Simulation summary

| Crystal | Space group | Functional | Result |
|---|---|---|---|
| NiZn$_2$ | #123 | r2SCAN meta-GGA | spectral reflectance R(λ) at 450 nm 38 %; spectral reflectance R(λ) at 550 nm 53 %; spectral reflectance R(λ) at 633 nm 60 %; spectral reflectance R(λ) at 650 nm 61 % |
| Ti$_5$GaTe$_2$ | #140 | r2SCAN meta-GGA | μ$_{0M}$ 0.046 T; DOS spin polarization at E$_F$ 18 % |
| CaNiPdAs$_2$ | #119 | r2SCAN meta-GGA | maximum ρλ over the transport axes 16.5 ×10⁻¹⁶ Ω m² |
| RhBiSb | #14 | r2SCAN meta-GGA | dip position in the reflection spectrum 720 nm; dip reflectivity R$_{dip}$ 52 % |